Computed values

Crystal; System; Functional; Theoretical band gap of the thin slab before the reaction step, including surface states [eV]; Highest occupied level of the slab relative to the vacuum level before reaction [eV]; Slab conduction band minimum (CBM) including surface states, relative to vacuum, before reaction [eV]; Theoretical electronic gap of the thin slab model at the TS geometry, counting surface states [eV]; Theoretical energy gap Eg of the thin slab with its surface states after reaction, before product desorption [eV]
single-silanol-terminated (101) surface of α-cristobalite SiO2 with a hydroxyl density of 4.9 nm⁻²; etch step (*O)3SiF + H2(g) → (*O)2SiHF + *OH (H2 breaking the Si-O back bond), 1.63 nm² cell; HSE06-D3(BJ)//r2SCAN+rVV10; 7.75; -9.15; -1.40; 7.75; 7.69